DFT results

Cs₃Tl₃CuBr₈ in C2/m, No. 12 was studied in HSE06, where its calculated E_g equals 1.48 eV.

Within r2SCAN, paraelectric hexagonal YGaO₃ is found to have a C11 of 256 GPa, a C12 of 122 GPa, a C13 of 152 GPa, a C33 of 260 GPa and a C44 of 113 GPa.

NASICON-type CaHf₄(PO₄)₆ was studied in r2SCAN, where its calculated derivative of the smallest direct gap with respect to ln V equals -7.35 eV and its bulk modulus equals 90.1 GPa.

Within r2SCAN, NpPu₂F₈ in C2/m, No. 12 is found to have a first-neighbor distance r(Np–F) of 2.37 angstrom and a first-neighbor distance r(Pu–F) of 2.41 angstrom.